Crystal  System  Method  Remark  Result
dangling bond on a Si atom back-bonded to two Si atoms and one O atom near the HfO2/SiO2/Si(001) interface (model 2)  0.5 Å into the Si from interface 1, the upper (001) face of Si against SiO2, total charge 0, reaction: Si• + HF → Si-F + H  HSE06 + transition-state theory with a kT/h prefactor  one path at one site in one model; the released atom ends up bonded, not free; an end point may not be fully relaxed; not checked against measurements  zero-point-corrected log10 of the reverse reaction rate in s⁻¹ at 125 °C -24.2; zero-point-corrected log10 of the reverse reaction rate in s⁻¹ at 400 °C -8.8
single N atom inserted into amorphous W4N  ensemble average over cells, no zero-point contribution  r²SCAN  not checked against measurements; the glass itself settled at a saddle, which makes this unsure; exchange with the host's own atoms wasn't searched, and may be easier; for H in metallic glasses such barriers are mostly above the measured ones; a learned potential made the glass  per-atom activation energy of the permeation coefficient with N2 gas as the reference state 0.82 eV
non-crystalline In–Ga–Zn oxide with [In]:[Ga]:[Zn] = 3:2:1  In atom (bonded to 5 O; 3.27 Å from the defect) at an O vacancy (charge +2; the missing O was bonded to 1 In, 2 Ga and 1 Zn; nearest metals In at 2.3 Å, Zn at 2.4 Å, Ga at 2.6 Å, Ga at 2.7 Å and Ga at 3.1 Å)  LAK on r²SCAN geometries  such values missed their lab check, which had only other elements; a learned potential made the glass  ¹¹⁵In quadrupole coupling C_Q (eQV_zz/h) 283 MHz
Ga vacancy near the Al2SiO5/GaN(0001) interface  in GaN, 4.1 Å from interface 2 (GaN (000-1), N face, against Al2SiO5), 4 N neighbours  HSE  one site in one model; the defect moves or rebonds away from this site; includes a wider rearrangement of the stack; not converged with the cell's size; an unsure charge correction; this method missed its lab check  effective correlation energy U_eff at charge state +3 0.55 eV
Si-doped InAlP2 (P4̅m2), 3.12% Si_P, 6.8×10²⁰ cm⁻³  non-SOC calculation, ordered alloy host at its undoped r2SCAN lattice constants, periodic neutral impurity array  LAK on r²SCAN geometries  not checked against measurements  energy of the conduction-band valley on the Γ→Z line at 0.21 of its length relative to the CB minimum, undoped host 0.137 eV; doping-induced change in the energy of the electron valley at 0.21 along the Γ→Z line above the conduction band edge -0.001 eV; undoped-host energy of the conduction-band valley at R measured from the conduction band minimum 0.323 eV; change upon doping in the energy offset of the R conduction valley from the CBM 0.000 eV
interstitial hydrogen just below the copper (100) surface  H coverage 10.2 atoms/nm² (6 per cell), most weakly bound atom at its most stable subsurface site within 2.15 Å of the surface, the rest staying adsorbed  r²SCAN+rVV10 on rescaled rev-vdW-DF2 geometries  the same calculation in rev-vdW-DF2 missed its lab check on pure metals; a host atom moved far off its site; metastable, as a structure with another adatom moved lies lower; reference state: metastable, as a structure with another adatom moved lies lower  energy with respect to surface-adsorbed H 0.41 eV
amorphous In-Ga-Zn oxide (In:Ga:Zn = 4:1:1)  O atom (bonded to 3 In and 1 Ga at 1.87 to 2.54 Å), defect-free, quenched sample 7  HSE06 on r²SCAN geometries  such values missed their lab check; a learned potential made the glass  C_Q(¹⁷O) -2.81 MHz
free-standing Hf0.5Zr0.5O2 slab (parent phase: antipolar orthorhombic Pbca, orientation: (100), cation layers: 6)  indexed using lattice parameters 10.0, 5.2 and 5.1 Å, Hf planes alternating with Zr planes, 2 additional peroxidic O per 27 Å² on each of the two surfaces  one-shot HSE06 on r²SCAN+rVV10 orbitals and geometries  not checked against measurements; the k-mesh can miss a band edge  electron affinity (EA) based on the bulk conduction band edge, averaged over the top and bottom surfaces 4.62 eV
N adsorbed on the Al/Co-terminated (110) surface of CoAl with 14.3 preadsorbed O atoms per nm²  simulation cell of 0.91 nm² in the surface plane  rev-vdW-DF2  this method missed its lab check on clean surfaces; the surface itself rearranges; the layer rearranges into a lower form than its reference; an adsorbed state may be short-lived; may include a further rebuilding of the surface; the layer is metastable  formation energy relative to NH3(g) and H2(g) 0.34 eV; weakening of adsorption relative to the clean surface (positive if weaker) 0.30 eV
elemental silicon (Si)  selenium substitutional neighboring a zinc substitutional, charge +1, spin 1/2, about Cs symmetry, nucleus: Si with 3 Si at 2.32 to 2.35 Å and 1 Zn at 2.40 Å, with the most spin, mean of 2 alike  DD-PBE0 on HSE06 geometries  probably depends on the cell's size  atomic spin population (Voronoi partitioning) 0.120 electrons
hydroxylated α-cristobalite SiO2(101) (single silanols, 4.9 OH/nm²)  reaction O-Si(SiCl3)Cl2* + H2O2 → O-Si(SiCl3)Cl(OOH)* + HCl (co-reactant's ligand exchange; following O-H* + Si2Cl6 → O-Si(SiCl3)Cl2* + HCl; the grafted Si is bonded to one O of the surface; SiCl3 = trichlorosilyl), periodic cell with a 1.63 nm² cross section  HSE06-D3(BJ)//r²SCAN+rVV10  not checked against measurements  reactant Ead (negative for exothermic adsorption) -0.60 eV; reaction energy from separated reactants to separated products 0.03 eV; energy of the separated products relative to the separated reactants for the best site identified -0.14 eV; reaction energy ΔE from non-interacting reactants to adsorbed products, desorption not included -0.36 eV; ΔE_des (gaseous product) 0.40 eV
amorphous In-Ga mixed oxide with a molar In-to-Ga ratio of 3:1  In atom (bonded to 6 O at 2.01 to 2.38 Å), quenched structure 5, no defects  HSE06 on r²SCAN geometries  such values missed their lab check, which had only other elements; a learned potential made the glass  ¹¹⁵In quadrupole coupling C_Q (eQV_zz/h) -340 MHz